r²SCAN run on Au2Cu2SnSb (space group I4mm, #107), +1% (001) biaxial strain (remark: doubtful) finished: energy relative to the unstrained cell = 0.922 meV/atom